First-principles data

Calculations on D022 Al3Nb (space group I4/mmm) (r2SCAN structure) with r2SCAN + SOC + Boltzmann transport with a constant relaxation time (remark: the same calculation in r2SCAN missed its lab check on Hall coefficients for a constant mean free path; the mean Hall coefficient's sign depends on the scattering that is assumed) yield an ordinary weak-field Hall coefficient at 295 K (negative if electron-like) (field along a) of -67.5 ×10⁻¹⁰ m³/C, an ordinary weak-field Hall coefficient at 295 K (negative if electron-like) (field along c) of 57.8 ×10⁻¹⁰ m³/C and an ordinary weak-field Hall coefficient at 295 K (negative if electron-like) (averaged over directions) of -25.8 ×10⁻¹⁰ m³/C.
With DFT (r2SCAN), we obtain for an O atom (bonded to 2 In and 1 Ga; 3.41 Å from the defect) at an O vacancy (charge +2; the missing O was bonded to 2 In and 1 Ga; nearest metals In at 2.2 Å, Ga at 2.9 Å, Zn at 3.2 Å, In at 3.4 Å and Ga at 3.8 Å) in amorphous indium gallium zinc oxide with an atomic ratio of In:Ga:Zn = 2:1:1 (remark: not checked against measurements; a learned potential made the glass; without the cell's charged background, about 0.2 eV higher per unit of positive charge; with the core hole its sign may differ) an initial-state O 1s binding-energy shift (relative to its element's mean in the defect-free film) of -0.17 eV and an initial-state O 1s binding-energy shift (relative to the same atom without the defect) of -0.26 eV.
Calculations on the dissociation of adsorbed CCH2CH2CHCCH2CHC into adsorbed CCH2CH2CCCH2CHC and H on Ir(211) with harmonic transition-state theory on rev-vdW-DF2 (remark: this method missed its lab check on barriers) yield a log10 of the forward rate constant in s⁻¹ (200 °C) of 4.4, a log10 of the forward rate constant in s⁻¹ (300 °C) of 5.9, a log10 of the forward rate constant in s⁻¹ (400 °C) of 7.0 and a log10 of the backward rate constant in s⁻¹ (300 °C, per site at unit coverages) of -1.1.
With r2SCAN + Boltzmann transport, we obtain for body-centered cubic W an electron mean free path at 295 K, as ρλ over the phonon-limited resistivity of 18.0 nm and a current-weighted electron mean free path at 295 K of 19.9 nm.
Calculations on gaseous ScI2(OH) (name: hydroxodiiodoscandium) with ωB97M-V//ωB97X-D3(BJ) yield a change in the cation's energy on relaxing from the neutral's geometry (the cation is rearranged) of -0.69 eV and a change in the anion's energy on relaxing from the neutral's geometry of -0.29 eV.
With rev-vdW-DF2, we obtain for adsorbed NH2NH on Hf/N-terminated HfN(100) (remark: the program warned about an electronic state) a net Bader charge on the adsorbate of -0.65 e, a work function change on adsorption (one adsorbate per 1.03 nm²) of -0.33 eV and a highest harmonic wavenumber of the adsorbate of 3385 cm-1.
With HSE06-D3(BJ)//r2SCAN+rVV10, we obtain for the etch step *NH + HF(g) → F (on 1 Al) + *NH-H (HF splitting its H-F bond) on F/H-terminated AlN(10-10) (one F per surface Al, one H per surface N) (in-plane cell area of 0.93 nm²) a calculated gap of the thin slab with its surface states (before the step) of 6.05 eV, a highest occupied level of the slab (before the step, relative to vacuum) of -9.18 eV, a lowest unoccupied level of the slab (before the step, relative to vacuum) of -3.14 eV and a calculated gap of the thin slab with its surface states (at the transition state) of 6.05 eV.
Calculations on the oxidative attack of HOCl on the Ge–Si bond of the Ge(SiH3)(OH)2–SiH3 cluster model of SiGe in water (microsolvated by 3 additional H2O, etchant at 1 M, multistep oxidative route, not the lowest identified) with ωB97M-V/C-PCM//B3LYP-D4 (remark: this method missed its lab check; ωB97M-V's barriers for Ge and SiGe are far above those from measured etch rates) yield a Gibbs energy barrier at 25 °C (largest rise from the reactants or any minimum reached first) of 71.2 kJ/mol.